| crystal | space group | method | result | measured |
|---|---|---|---|---|
| monoclinic LiH$_2$PO$_4$·H$_2$O | C2 | r2SCAN+D4 | enthalpy of formation -1.68 eV/atom | - |
| tetragonal B1 N4 P1 Zn2 | I-4 | HSE | theoretical band gap E$_g$ 4.47 eV | - |
| Cs3Sc2Br9 | R-3m | HSE | theoretical band gap E$_g$ 4.15 eV | - |
| KSbSeS | P1 | r2SCAN+rVV10 | mean atomic volume 29.8 Å³ per atom | - |
| (1 0 0)-oriented orthorhombic In1 Mg1 Sc1 surface | Cmmm | r²SCAN | vacuum work function 3.98 eV | - |
| tetragonal B1 F4 In1 | I4$_1$/amd | r2SCAN+rVV10 | enthalpy of formation -2.70 eV/atom | - |
| K2NiF4-type K2CoF4 | I4/mmm | r2SCAN+rVV10 | largest local moment 2.57 Bohr magnetons; μ_0M_s 0.00 T | - |
| MnN2 | C222 | r²SCAN | maximum spin polarization of the current over all directions 0.0 %; maximum altermagnetic splitting ΔE$_{max}$ 0.00 eV; avg. altermagnetic splitting ΔE$_{avg}$ 0.000 eV; stabilization energy of the best altermagnetic state over the best non-altermagnetic state -14.6 meV per magnetic atom | - |
| monoclinic Fe1 O5 Si1 Ti1 | Cc | GGA-PBEsol | theoretical direct band gap 0.61 eV | - |
| VBr3 | P63/mcm | r2SCAN+U+rVV10 | enthalpy of formation -1.01 eV/atom | VBr3 (R-3): formation enthalpy -433.5 kJ/mol, or -1.123 eV/atom (298 K) |
| cubic Co3 Zn1 | Pm-3m | GGA-PBE | mean atomic volume 11.6 Å³ per atom | - |
| trigonal F6 Li2 Ti1 | P-31m | r²SCAN | ρ 3.23 g/cc; crystal binding energy relative to isolated atoms 4.96 eV/atom | - |